First-principles data

tetragonal Ru₂Pt (I4/mmm) | r2SCAN-L | calculated bandgap 0.0 eV
monoclinic BeCu₂SnSe₂S₂ (C2) | DD-RSH-CAM | calculated bandgap 1.9 eV
GeSi3 (P3m1), +2.4% biaxial strain in the (0001) plane | DFT-PBEsol | calculated bandgap 0.2 eV
Rh5PtAu2Zn4 (I4/mmm) | DFT-r2SCAN | calculated bandgap 0.0 eV
rhombohedral TlInCl₃ (R3), +1.5% (0001) biaxial strain | DD-r2SCANH | calculated bandgap 3.7 eV
orthorhombic Ti₃Mo (Immm), same cell size and shape as V₃Mo | DFT-HSE06 | calculated bandgap 0.0 eV
YLuSi2O7 (C2) | DFT-HSE06 | calculated bandgap 6.6 eV
Mg2HgSn (Fm-3m) | DFT (LDA) | calculated bandgap 0.0 eV
orthorhombic HfO₂ (Pca2₁), under uniaxial strain of -2% in the [010] direction | DFT (LDA) | calculated bandgap 4.3 eV; vs measured: unstrained HfO2 (phase not stated): band gap 5.8 eV (approximate value)
KAgZnSeS (P-1), on the lattice of KAgCdSeS | DD-r2SCANH | calculated bandgap 3.5 eV
tetragonal Sc₃Ti₃Ru₂Al₄ (I4/mmm), under +2.25% shear between [100] and [001] | DFT-PBEsol | calculated bandgap 0.0 eV
AgAlO2 (P63/mmc), +1.12% shear strain between [11-20] and [0001] | mBJ | calculated bandgap 2.3 eV; vs measured: unstrained AgAlO2 (β, cristobalite type): band gap 2.83 eV